Computed values

With r2SCAN+U, we obtain for Bi2Fe4O9 (Pbam) a rms displacement along one axis at 0 K (Bi) of 0.032 Å, a rms displacement along one axis at 0 K (Fe) of 0.039 Å and a rms displacement along one axis at 0 K (O) of 0.060 Å.